Simulation summary

r²SCAN+rVV10 run on monoclinic Ag6 Ca5 Sr1 in No. 10, neutral antisite strontium on the calcium sublattice (site 3 of 3), periodic cell with 24 atoms finished: density of states within about 0.4 eV of the Fermi level = 0.655 states/eV per atom
rVV10 run on trigonal Hf4 Se8 Te2 Zr1 in No. 156, neutral missing selenium atom (site 5 of 8), periodic cell with 45 atoms finished: density of states within about 0.4 eV of the Fermi level = 0.323 states/eV per atom
HISS run on Pd6NiAg in P4/mmm, neutral Pd vacancy (next to 4 Ag and 8 Pd), 32-atom cell (remark: doubtful: the cells may be in different spin or electronic states, so their differences needn't come from the stated change) finished: density of states within about 0.4 eV of the Fermi level = 0.370 states/eV per atom, spin polarisation near the Fermi level = -50.11 %, net spin moment of the cell = 12.64 μB, largest spin moment on one atom = 1.636 μB
DFT-PBEsol run on hexagonal Ta1 Zn2 in No. 194, mercury atom occupying a zinc lattice site (6-fold site), site fraction 1/24 finished: density of states within about 0.4 eV of the Fermi level = 0.612 states/eV per atom
DFT-r2SCAN run on orthorhombic La5 Pt2 Sn1 in No. 69, neutral missing lanthanum atom (site 1 of 3), periodic cell with 32 atoms finished: density of states within about 0.4 eV of the Fermi level = 0.951 states/eV per atom
r²SCAN+D3(BJ)-ATM+SOC run on A15 niobium-three-tin in No. 223 finished: density of states within about 0.4 eV of the Fermi level = 1.097 states/eV per atom
DFT-r2SCAN run on monoclinic Au1 Sb5 Ti10 in No. 5, neutral missing antimony atom (next to 2 Au and 8 Ti), periodic cell with 32 atoms finished: density of states within about 0.4 eV of the Fermi level = 0.978 states/eV per atom
SCAN+rVV10 run on orthorhombic Al1 In2 Ni5 in No. 65 finished: density of states within about 0.4 eV of the Fermi level = 0.548 states/eV per atom
DFT-r2SCAN run on tetragonal Ca2 Mn1 Pd9 in No. 123, neutral missing palladium atom (site 3 of 4), periodic cell with 24 atoms finished: density of states within about 0.4 eV of the Fermi level = 0.668 states/eV per atom, spin polarisation near the Fermi level = -10.70 %, net spin moment of the cell = 10.52 μB, largest spin moment on one atom = 4.283 μB
r²SCAN+rVV10 run on tetragonal Ge1 Ni5 S2 in No. 139, oxygen atom occupying a sulfur lattice site, site fraction 1/8 (remark: doubtful: the cells may be in different spin or electronic states, so their differences needn't come from the stated change) finished: density of states within about 0.4 eV of the Fermi level = 0.502 states/eV per atom, net spin moment of the cell = 5.717 μB
TM run on HfZr3NbS10 in P3m1, Sb substituting for S (site 7 of 10), 1 in 30 finished: density of states within about 0.4 eV of the Fermi level = 0.272 states/eV per atom
rev-vdW-DF2 run on rhombohedral Ge4 Ni2 Pd1 in No. 166 finished: density of states within about 0.4 eV of the Fermi level = 0.361 states/eV per atom
DFT-HSE06 run on W3GaAl3Ge2 in C2, Zn substituting for Al (next to 3 Ga, 2 Ge and 5 W), 1 in 9 finished: density of states within about 0.4 eV of the Fermi level = 0.222 states/eV per atom
DFT-PBEsol run on cubic Mo1 Nb2 V1 in No. 216, neutral antisite vanadium on the niobium sublattice (next to 4 Mo and 4 Nb), periodic cell with 32 atoms finished: density of states within about 0.4 eV of the Fermi level = 1.205 states/eV per atom
DFT (LDA) run on perovskite LiNiH3, neutral missing nickel atom, periodic cell with 40 atoms finished: density of states within about 0.4 eV of the Fermi level = 0.132 states/eV per atom
DFT (LDA) run on rhombohedral In3 Te4 in No. 166, bismuth atom occupying an indium lattice site (site 1 of 2), site fraction 1/12 finished: density of states within about 0.4 eV of the Fermi level = 0.292 states/eV per atom